Simulation summary

monoclinic ZrO2 in P21/c, Ti on Zr's site, in its lowest form at each charge by HSE06 (remark: the supercell may bias an open shell's anisotropy; not checked against measurements) → Fermi level above EV at which the stable charge state changes between 0 and -1, for a hydrostatic volume change of -1.5% 3.821 eV, Fermi level above EV at which the stable charge state changes between 0 and -1, for a hydrostatic volume change of +1.5% 3.708 eV, thermodynamic transition level ε(0/-1) relative to the valence band maximum under -2% biaxial strain in the (001) plane 4.006 eV, thermodynamic transition level ε(0/-1) relative to the valence band maximum under +2% biaxial strain in the (001) plane 3.584 eV, Fermi level above EV at which the stable charge state changes between 0 and -1, at -1% strain under uniaxial stress along [100] 3.804 eV, Fermi level above EV at which the stable charge state changes between 0 and -1, at +1% strain under uniaxial stress along [100] 3.695 eV
2H-aluminium nitride, carbon interstitial defect, in its lowest form at each charge by HSE06 (remark: not checked against measurements) → Fermi level above EV at which the stable charge state changes between +2 and +1, for a hydrostatic volume change of -1.5% 2.122 eV, Fermi level above EV at which the stable charge state changes between +2 and +1, for a hydrostatic volume change of +1.5% 2.100 eV, thermodynamic transition level ε(+2/+1) relative to the valence band maximum under -2% biaxial strain in the (001) plane 2.385 eV, thermodynamic transition level ε(+2/+1) relative to the valence band maximum under +2% biaxial strain in the (001) plane 1.792 eV, Fermi level above EV at which the stable charge state changes between +2 and +1, for the lowest-energy defect orientation at -1% strain under uniaxial stress along [100] 2.140 eV, Fermi level above EV at which the stable charge state changes between +2 and +1, for the lowest-energy defect orientation at +1% strain under uniaxial stress along [100] 2.036 eV
monoclinic HfO2 in P21/c, Ag on Hf's site, in its lowest form at each charge by HSE06 (remark: the supercell may bias an open shell's anisotropy; not checked against measurements) → Fermi level above EV at which the stable charge state changes between -1 and -2, for a hydrostatic volume change of -1.5% 2.174 eV, Fermi level above EV at which the stable charge state changes between -1 and -2, for a hydrostatic volume change of +1.5% 2.032 eV, thermodynamic transition level ε(-1/-2) relative to the valence band maximum under -2% biaxial strain in the (001) plane 2.283 eV, thermodynamic transition level ε(-1/-2) relative to the valence band maximum under +2% biaxial strain in the (001) plane 1.918 eV, Fermi level above EV at which the stable charge state changes between -1 and -2, at -1% strain under uniaxial stress along [100] 2.163 eV, Fermi level above EV at which the stable charge state changes between -1 and -2, at +1% strain under uniaxial stress along [100] 2.024 eV
carbon in No. 227, copper substitutional, in its lowest form at each charge by HSE06 → Fermi level above EV at which the stable charge state changes between 0 and -1, for a hydrostatic volume change of -1.5% 2.732 eV, Fermi level above EV at which the stable charge state changes between 0 and -1, for a hydrostatic volume change of +1.5% 2.705 eV, ε(0/-1) − E_VBM at -2% (001) biaxial strain, lowest-energy orientation 2.404 eV, ε(0/-1) − E_VBM at +2% (001) biaxial strain, lowest-energy orientation 2.326 eV, Fermi level above EV at which the stable charge state changes between 0 and -1, for the lowest-energy defect orientation at -1% strain under uniaxial stress along [110] 2.625 eV, Fermi level above EV at which the stable charge state changes between 0 and -1, for the lowest-energy defect orientation at +1% strain under uniaxial stress along [110] 2.545 eV
quartz (silicon(IV) oxide) in No. 154, chromium-for-silicon substitution, in its lowest form at each charge by HSE06 (remark: the supercell may bias an open shell's anisotropy; not checked against measurements) → Fermi level above EV at which the stable charge state changes between +1 and 0, for a hydrostatic volume change of -1.5% 1.559 eV, Fermi level above EV at which the stable charge state changes between +1 and 0, for a hydrostatic volume change of +1.5% 1.519 eV, thermodynamic transition level ε(+1/0) relative to the valence band maximum under -2% biaxial strain in the (001) plane 1.587 eV, thermodynamic transition level ε(+1/0) relative to the valence band maximum under +2% biaxial strain in the (001) plane 1.479 eV, Fermi level above EV at which the stable charge state changes between +1 and 0, for the lowest-energy defect orientation at -1% strain under uniaxial stress along [100] 1.547 eV, Fermi level above EV at which the stable charge state changes between +1 and 0, for the lowest-energy defect orientation at +1% strain under uniaxial stress along [100] 1.514 eV
rutile tin(IV) oxide in No. 136, indium-for-tin substitution, in its lowest form at each charge by HSE06 (remark: the supercell may bias an open shell's anisotropy; not checked against measurements) → Fermi level above EV at which the stable charge state changes between +1 and 0, for a hydrostatic volume change of -1.5% 0.261 eV, Fermi level above EV at which the stable charge state changes between +1 and 0, for a hydrostatic volume change of +1.5% 0.303 eV, thermodynamic transition level ε(+1/0) relative to the valence band maximum under -2% biaxial strain in the (001) plane 0.263 eV, thermodynamic transition level ε(+1/0) relative to the valence band maximum under +2% biaxial strain in the (001) plane 0.314 eV, Fermi level above EV at which the stable charge state changes between +1 and 0, at -1% strain under uniaxial stress along [100] 0.282 eV, Fermi level above EV at which the stable charge state changes between +1 and 0, at +1% strain under uniaxial stress along [100] 0.286 eV
indium gallium zinc oxide in No. 10, tungsten-for-gallium substitution, with its cations ordered, in its lowest form at each charge by HSE06 (remark: the supercell may bias an open shell's anisotropy; not checked against measurements) → Fermi level above EV at which the stable charge state changes between +2 and +1, for a hydrostatic volume change of -1.5% 2.945 eV, thermodynamic transition level ε(+2/+1) relative to the valence band maximum under -2% biaxial strain in the (001) plane 3.056 eV, Fermi level above EV at which the stable charge state changes between +2 and +1, at -1% strain under uniaxial stress along [100] 2.993 eV, Fermi level above EV at which the stable charge state changes between +2 and +1, at +1% strain under uniaxial stress along [100] 2.984 eV
α-gallium mononitride, interstitial gallium, in its lowest form at each charge by HSE06 (remark: not checked against measurements) → Fermi level above EV at which the stable charge state changes between +3 and +2, for a hydrostatic volume change of -1.5% 1.984 eV, Fermi level above EV at which the stable charge state changes between +3 and +2, for a hydrostatic volume change of +1.5% 1.875 eV, thermodynamic transition level ε(+3/+2) relative to the valence band maximum under +2% biaxial strain in the (001) plane 1.898 eV, Fermi level above EV at which the stable charge state changes between +3 and +2, for the lowest-energy defect orientation at -1% strain under uniaxial stress along [100] 1.870 eV, Fermi level above EV at which the stable charge state changes between +3 and +2, for the lowest-energy defect orientation at +1% strain under uniaxial stress along [100] 1.914 eV
zinc-blende carborundum, phosphorus–vacancy defect pair (P_Si–V_C), in its lowest form at each charge by HSE06 (remark: not checked against measurements) → Fermi level above EV at which the stable charge state changes between +1 and 0, for a hydrostatic volume change of -1.5% 2.107 eV, Fermi level above EV at which the stable charge state changes between +1 and 0, for a hydrostatic volume change of +1.5% 2.103 eV, ε(+1/0) − E_VBM at +2% (001) biaxial strain, lowest-energy orientation 1.879 eV, Fermi level above EV at which the stable charge state changes between +1 and 0, for the lowest-energy defect orientation at -1% strain under uniaxial stress along [110] 1.952 eV, Fermi level above EV at which the stable charge state changes between +1 and 0, for the lowest-energy defect orientation at +1% strain under uniaxial stress along [110] 2.065 eV
diamond cubic elemental silicon, germanium–nitrogen defect pair (Ge_Si–N_Si), in its lowest form at each charge by HSE06 → Fermi level above EV at which the stable charge state changes between 0 and -1, for a hydrostatic volume change of -1.5% 0.840 eV, Fermi level above EV at which the stable charge state changes between 0 and -1, for a hydrostatic volume change of +1.5% 0.891 eV, ε(0/-1) − E_VBM at -2% (001) biaxial strain, lowest-energy orientation 0.690 eV, ε(0/-1) − E_VBM at +2% (001) biaxial strain, lowest-energy orientation 0.722 eV, Fermi level above EV at which the stable charge state changes between 0 and -1, for the lowest-energy defect orientation at -1% strain under uniaxial stress along [110] 0.764 eV, Fermi level above EV at which the stable charge state changes between 0 and -1, for the lowest-energy defect orientation at +1% strain under uniaxial stress along [110] 0.816 eV
beta-Ga2O3 in C2/m, interstitial N, in its lowest form at each charge by HSE06 (remark: the supercell may bias an open shell's anisotropy; not checked against measurements) → Fermi level above EV at which the stable charge state changes between 0 and -1, for a hydrostatic volume change of -1.5% 2.709 eV, Fermi level above EV at which the stable charge state changes between 0 and -1, for a hydrostatic volume change of +1.5% 2.767 eV, thermodynamic transition level ε(0/-1) relative to the valence band maximum under -2% biaxial strain in the (001) plane 2.574 eV, thermodynamic transition level ε(0/-1) relative to the valence band maximum under +2% biaxial strain in the (001) plane 2.829 eV, Fermi level above EV at which the stable charge state changes between 0 and -1, at -1% strain under uniaxial stress along [100] 2.717 eV, Fermi level above EV at which the stable charge state changes between 0 and -1, at +1% strain under uniaxial stress along [100] 2.761 eV
zinc-blende indium monophosphide in No. 216, germanium-for-phosphorus substitution, in its lowest form at each charge by HSE06 → Fermi level above EV at which the stable charge state changes between 0 and -1, for a hydrostatic volume change of -1.5% 0.254 eV, Fermi level above EV at which the stable charge state changes between 0 and -1, for a hydrostatic volume change of +1.5% 0.265 eV, ε(0/-1) − E_VBM at -2% (001) biaxial strain, lowest-energy orientation 0.242 eV, ε(0/-1) − E_VBM at +2% (001) biaxial strain, lowest-energy orientation 0.202 eV, Fermi level above EV at which the stable charge state changes between 0 and -1, for the lowest-energy defect orientation at -1% strain under uniaxial stress along [110] 0.246 eV, Fermi level above EV at which the stable charge state changes between 0 and -1, for the lowest-energy defect orientation at +1% strain under uniaxial stress along [110] 0.246 eV
zinc-blende GaAs in F-43m, Cu on Ga's site next to interstitial H, in its lowest form at each charge by HSE06 → Fermi level above EV at which the stable charge state changes between 0 and -1, for a hydrostatic volume change of -1.5% 0.164 eV, Fermi level above EV at which the stable charge state changes between 0 and -1, for a hydrostatic volume change of +1.5% 0.169 eV, ε(0/-1) − E_VBM at -2% (001) biaxial strain, lowest-energy orientation 0.149 eV, ε(0/-1) − E_VBM at +2% (001) biaxial strain, lowest-energy orientation 0.094 eV, Fermi level above EV at which the stable charge state changes between 0 and -1, for the lowest-energy defect orientation at -1% strain under uniaxial stress along [110] 0.156 eV, Fermi level above EV at which the stable charge state changes between 0 and -1, for the lowest-energy defect orientation at +1% strain under uniaxial stress along [110] 0.155 eV
alpha-aluminum(III) oxide in No. 167, ruthenium interstitial defect, in its lowest form at each charge by HSE06 (remark: the supercell may bias an open shell's anisotropy; not checked against measurements) → Fermi level above EV at which the stable charge state changes between +3 and +2, for a hydrostatic volume change of -1.5% 1.757 eV, Fermi level above EV at which the stable charge state changes between +3 and +2, for a hydrostatic volume change of +1.5% 1.928 eV, thermodynamic transition level ε(+3/+2) relative to the valence band maximum under -2% biaxial strain in the (001) plane 1.861 eV, thermodynamic transition level ε(+3/+2) relative to the valence band maximum under +2% biaxial strain in the (001) plane 1.617 eV, Fermi level above EV at which the stable charge state changes between +3 and +2, for the lowest-energy defect orientation at -1% strain under uniaxial stress along [100] 1.852 eV, Fermi level above EV at which the stable charge state changes between +3 and +2, for the lowest-energy defect orientation at +1% strain under uniaxial stress along [100] 1.795 eV
beta-Si3N4 in P63/m, Mg on Si's site, in its lowest form at each charge by HSE06 (remark: the supercell may bias an open shell's anisotropy; not checked against measurements) → Fermi level above EV at which the stable charge state changes between -1 and -2, for a hydrostatic volume change of -1.5% 1.406 eV, Fermi level above EV at which the stable charge state changes between -1 and -2, for a hydrostatic volume change of +1.5% 1.397 eV, thermodynamic transition level ε(-1/-2) relative to the valence band maximum under -2% biaxial strain in the (001) plane 1.319 eV, thermodynamic transition level ε(-1/-2) relative to the valence band maximum under +2% biaxial strain in the (001) plane 1.503 eV, Fermi level above EV at which the stable charge state changes between -1 and -2, for the lowest-energy defect orientation at -1% strain under uniaxial stress along [100] 1.398 eV, Fermi level above EV at which the stable charge state changes between -1 and -2, for the lowest-energy defect orientation at +1% strain under uniaxial stress along [100] 1.418 eV
MgO in Fm-3m, F on O's site next to interstitial H, in its lowest form at each charge by HSE06 (remark: the pair may not be bound; not checked against measurements) → Fermi level above EV at which the stable charge state changes between +2 and 0, for a hydrostatic volume change of -1.5% 3.743 eV, Fermi level above EV at which the stable charge state changes between +2 and 0, for a hydrostatic volume change of +1.5% 3.696 eV, ε(+2/0) − E_VBM at -2% (001) biaxial strain, lowest-energy orientation 3.698 eV, ε(+2/0) − E_VBM at +2% (001) biaxial strain, lowest-energy orientation 3.646 eV, Fermi level above EV at which the stable charge state changes between +2 and 0, for the lowest-energy defect orientation at -1% strain under uniaxial stress along [110] 3.688 eV, Fermi level above EV at which the stable charge state changes between +2 and 0, for the lowest-energy defect orientation at +1% strain under uniaxial stress along [110] 3.657 eV
sinoite (disilicon dinitride oxide), manganese-for-silicon substitution, in its lowest form at each charge by HSE06 (remark: the supercell may bias an open shell's anisotropy; not checked against measurements) → Fermi level above EV at which the stable charge state changes between -1 and -2, for a hydrostatic volume change of -1.5% 3.864 eV, Fermi level above EV at which the stable charge state changes between -1 and -2, for a hydrostatic volume change of +1.5% 3.699 eV, thermodynamic transition level ε(-1/-2) relative to the valence band maximum under -2% biaxial strain in the (001) plane 3.937 eV, thermodynamic transition level ε(-1/-2) relative to the valence band maximum under +2% biaxial strain in the (001) plane 3.619 eV, Fermi level above EV at which the stable charge state changes between -1 and -2, at -1% strain under uniaxial stress along [100] 3.845 eV, Fermi level above EV at which the stable charge state changes between -1 and -2, at +1% strain under uniaxial stress along [100] 3.717 eV
hexagonal lanthanum sesquioxide, germanium-for-lanthanum substitution, in its lowest form at each charge by HSE06 (remark: not checked against measurements) → Fermi level above EV at which the stable charge state changes between +1 and -1, for a hydrostatic volume change of -1.5% 3.454 eV, Fermi level above EV at which the stable charge state changes between +1 and -1, for a hydrostatic volume change of +1.5% 3.408 eV, thermodynamic transition level ε(+1/-1) relative to the valence band maximum under -2% biaxial strain in the (001) plane 3.612 eV, thermodynamic transition level ε(+1/-1) relative to the valence band maximum under +2% biaxial strain in the (001) plane 3.162 eV, Fermi level above EV at which the stable charge state changes between +1 and -1, for the lowest-energy defect orientation at -1% strain under uniaxial stress along [100] 3.412 eV, Fermi level above EV at which the stable charge state changes between +1 and -1, for the lowest-energy defect orientation at +1% strain under uniaxial stress along [100] 3.391 eV
fluorite calcium difluoride, oxygen–hydrogen defect pair (O_F–H_i), in its lowest form at each charge by HSE06 (remark: the pair may not be bound; the supercell may bias an open shell's anisotropy; not checked against measurements) → Fermi level above EV at which the stable charge state changes between +2 and +1, for a hydrostatic volume change of -1.5% 1.197 eV, Fermi level above EV at which the stable charge state changes between +2 and +1, for a hydrostatic volume change of +1.5% 1.349 eV, ε(+2/+1) − E_VBM at -2% (001) biaxial strain, lowest-energy orientation 1.012 eV, ε(+2/+1) − E_VBM at +2% (001) biaxial strain, lowest-energy orientation 1.311 eV, Fermi level above EV at which the stable charge state changes between +2 and +1, for the lowest-energy defect orientation at -1% strain under uniaxial stress along [110] 1.225 eV, Fermi level above EV at which the stable charge state changes between +2 and +1, for the lowest-energy defect orientation at +1% strain under uniaxial stress along [110] 1.264 eV
hafnium zirconate in No. 7, carbon–fluorine defect pair (C_O–F_O), an ordered alloy, in its lowest form at each charge by HSE06 (remark: its two charges lie on unlike sites or axes; not checked against measurements) → Fermi level above EV at which the stable charge state changes between +1 and -1, for a hydrostatic volume change of -1.5% 2.901 eV, Fermi level above EV at which the stable charge state changes between +1 and -1, for a hydrostatic volume change of +1.5% 2.908 eV, thermodynamic transition level ε(+1/-1) relative to the valence band maximum under -2% biaxial strain in the (001) plane 2.923 eV, thermodynamic transition level ε(+1/-1) relative to the valence band maximum under +2% biaxial strain in the (001) plane 2.918 eV, Fermi level above EV at which the stable charge state changes between +1 and -1, at -1% strain under uniaxial stress along [100] 2.907 eV, Fermi level above EV at which the stable charge state changes between +1 and -1, at +1% strain under uniaxial stress along [100] 2.897 eV
bixbyite diindium trioxide, fluorine interstitial defect, in its lowest form at each charge by HSE06 (remark: the same atoms are lower as another defect; the supercell may bias an open shell's anisotropy; not checked against measurements) → Fermi level above EV at which the stable charge state changes between +1 and 0, for a hydrostatic volume change of -1.5% 0.240 eV, Fermi level above EV at which the stable charge state changes between +1 and 0, for a hydrostatic volume change of +1.5% 0.286 eV, ε(+1/0) − E_VBM at -2% (001) biaxial strain, lowest-energy orientation 0.297 eV, ε(+1/0) − E_VBM at +2% (001) biaxial strain, lowest-energy orientation 0.363 eV, Fermi level above EV at which the stable charge state changes between +1 and 0, for the lowest-energy defect orientation at -1% strain under uniaxial stress along [110] 0.268 eV, Fermi level above EV at which the stable charge state changes between +1 and 0, for the lowest-energy defect orientation at +1% strain under uniaxial stress along [110] 0.261 eV
zinc-blende SiGe in No. 216, copper-for-silicon substitution, an ordered alloy, in its lowest form at each charge by HSE06 (remark: the spin is unsure; not checked against measurements) → Fermi level above EV at which the stable charge state changes between 0 and -1, for a hydrostatic volume change of -1.5% 0.305 eV, Fermi level above EV at which the stable charge state changes between 0 and -1, for a hydrostatic volume change of +1.5% 0.319 eV, ε(0/-1) − E_VBM at -2% (001) biaxial strain, lowest-energy orientation 0.317 eV, ε(0/-1) − E_VBM at +2% (001) biaxial strain, lowest-energy orientation 0.081 eV
rutile germanium(IV) oxide in No. 136, arsenic–vacancy defect pair (As_Ge–V_O), in its lowest form at each charge by HSE06 (remark: its two charges lie on unlike sites or axes; not checked against measurements) → Fermi level above EV at which the stable charge state changes between +1 and -1, for a hydrostatic volume change of -1.5% 3.682 eV, Fermi level above EV at which the stable charge state changes between +1 and -1, for a hydrostatic volume change of +1.5% 3.621 eV, thermodynamic transition level ε(+1/-1) relative to the valence band maximum under -2% biaxial strain in the (001) plane 3.705 eV, thermodynamic transition level ε(+1/-1) relative to the valence band maximum under +2% biaxial strain in the (001) plane 3.651 eV, Fermi level above EV at which the stable charge state changes between +1 and -1, at -1% strain under uniaxial stress along [100] 3.659 eV, Fermi level above EV at which the stable charge state changes between +1 and -1, at +1% strain under uniaxial stress along [100] 3.651 eV
cubic boron monoarsenide in No. 216, hydrogen interstitial defect, in its lowest form at each charge by HSE06 (remark: not checked against measurements) → Fermi level above EV at which the stable charge state changes between +1 and 0, for a hydrostatic volume change of -1.5% 0.649 eV, Fermi level above EV at which the stable charge state changes between +1 and 0, for a hydrostatic volume change of +1.5% 0.621 eV, ε(+1/0) − E_VBM at -2% (001) biaxial strain, lowest-energy orientation 0.556 eV, ε(+1/0) − E_VBM at +2% (001) biaxial strain, lowest-energy orientation 0.409 eV, Fermi level above EV at which the stable charge state changes between +1 and 0, for the lowest-energy defect orientation at -1% strain under uniaxial stress along [110] 0.548 eV, Fermi level above EV at which the stable charge state changes between +1 and 0, for the lowest-energy defect orientation at +1% strain under uniaxial stress along [110] 0.558 eV